Within DFT (r2SCAN), NaZr2TiSe6 (No. 162) is found to have a total magnetic moment per atom of 0.0 Bohr magnetons per atom.